crystal; symmetry; system; method; remark; result
(110)-oriented Al2CoCu2 surface; I4mm; t_film = 6.3 Å; r²SCAN+rVV10; -; "density of states within about 0.2 eV of the Fermi level 0.406 states/eV per atom; largest spin moment on one atom 1.545 μB"
AsCoNi; P-62m; -; r2SCAN; -; density of states within about 0.2 eV of the Fermi level 0.635 states/eV per atom
Al4Cr; -; thin (101)-oriented layer, ~12 Å slab cut parallel to {215} of the tetragonal parent structure, with Au occupying the outermost Al sites; rMS-RPBEl; -; "density of states within about 0.2 eV of the Fermi level 0.470 states/eV per atom; spin polarisation near the Fermi level -14.53 %; largest spin moment on one atom 3.387 μB"
Cs3PtO4; I4/mmm; (100) surface, 13.5 Å film; r2SCAN; -; density of states within about 0.2 eV of the Fermi level 1.434 states/eV per atom
Al4CoTi; -; thin (010)-oriented layer, ~10 Å thick, indexed on the ordered crystal's axes; r2SCAN; -; density of states within about 0.2 eV of the Fermi level 0.623 states/eV per atom
CaPt4Sn2Y; P-6m2; -; PBEsol; -; "density of states within about 0.2 eV of the Fermi level 0.524 states/eV per atom; shear modulus (Hill average) 46.13 GPa; Young's modulus (Hill average) 122.7 GPa; elastic constant C11 205.3 GPa; elastic constant C12 124.9 GPa; elastic constant C13 72.72 GPa"
Zr2Pd3NiAl2; P3m1; (11-20) surface, 4.2 Å film; r2SCAN; -; density of states within about 0.2 eV of the Fermi level 0.759 states/eV per atom
ScPtAgIn; F-43m; (110) surface, 9.3 Å film; r²SCAN+SOC; doubtful; density of states within about 0.2 eV of the Fermi level 0.512 states/eV per atom
(110)-oriented Ag2RuSc3 surface; P4/mmm; t_film = 6.9 Å; HSE06; -; density of states within about 0.2 eV of the Fermi level 0.626 states/eV per atom
(110)-oriented Hf2NiTi surface; P4/mmm; t_film = 11.0 Å; PBEsol; -; density of states within about 0.2 eV of the Fermi level 1.118 states/eV per atom
(001)-oriented IrMoTi3 surface; Cmcm; t_film = 6.6 Å; HSE06; -; density of states within about 0.2 eV of the Fermi level 0.659 states/eV per atom
Ag3F2S; Immm; -; optB88-vdW; -; density of states within about 0.2 eV of the Fermi level 0.308 states/eV per atom
(001)-oriented Ge2NiSr surface; Cmcm; t_film = 8.3 Å; LDA; -; density of states within about 0.2 eV of the Fermi level 0.657 states/eV per atom
Al; I4/mmm; (110) surface, 16.0 Å film; optB86b-vdW; doubtful; density of states within about 0.2 eV of the Fermi level 0.416 states/eV per atom
Rh2ZnIn2; P4/mbm; (100) surface, 13.0 Å film; r2SCAN; -; density of states within about 0.2 eV of the Fermi level 0.448 states/eV per atom
(010)-oriented Au5Ta surface; Amm2; t_film = 7.0 Å; PBEsol; doubtful; density of states within about 0.2 eV of the Fermi level 0.429 states/eV per atom